formula & symmetry & system & method & remark & result \\
\hline
Tl2O & R-3m & +0.75% uniaxial strain along [11-20] & r²SCAN+D3(BJ) & doubtful & hole effective mass (harmonic mean over directions) 0.267 mₑ \\
MgCd$_2$S$_2$Se & I4mm, No. 107 & - & DFT (r2SCAN) & - & calculated lowest direct band-gap energy E$_{dir}$ 1.889 eV \\
CoAu$_3$Sn$_4$ & P$\bar{3}$m1, No. 164 & - & BLYP & doubtful: it includes the strain energy of another functional's geometry & E$_f$ -0.02 eV per atom \\
YZr$_2$Co$_4$Zn & R$\bar{3}$m, No. 166 & - & DFT-PBEsol & - & electronic DOS in a window of about ±0.2 eV centered on the Fermi energy 0.670 states/eV per atom; spin polarization near the Fermi level 29.81 %; highest spin magnetic moment among all atomic sites 0.441 μB \\
KCN$_5$O$_2$ & Cc, No. 9 & - & PET-MAD-S 1.6 (machine-learned potential) & - & average volume per atom 14.1 Å³/atom \\
Y$_4$IrS$_3$ & Cmmm, No. 65 & - & AM05 & - & electronic DOS in a window of about ±0.2 eV centered on the Fermi energy 0.641 states/eV per atom \\
BeCdGe$_2$As$_4$ & I$\bar{4}$, No. 82 & - & DFT-PBEsol & - & calculated lowest direct band-gap energy E$_{dir}$ 0.358 eV \\
Bi$_2$Si$_2$O$_7$ & C2/m, No. 12 & -0.5% (001) biaxial strain & DFT (LDA) & - & hole effective mass (harmonic mean over directions) 0.864 mₑ \\